{"formula": "acac adsorbed on Mo(110)", "case": "acac: acetylacetonate", "xc": "rev-vdW-DF2", "shortest adsorbate-to-substrate C–Mo bond distance [Å]": 2.22, "shortest adsorbate-to-substrate O–Mo bond distance [Å]": 2.09, "longest C-C bond length in the adsorbate [Å]": 1.51, "length of the longest C-O bond within the adsorbed species [Å]": 1.42}